{"compound": "HgIrF6", "space_group": "R-3", "method": "SevenNet-0 (machine-learned potential)", "c44 [GPa]": 12.97, "Poisson's ratio ν_H in the Hill approximation": 0.256, "polycrystalline longitudinal sound velocity [km s⁻¹]": 1.794, "transverse wave speed c_T in a polycrystalline solid [km s⁻¹]": 1.028, "Debye characteristic temperature from elastic data [K]": 137.1}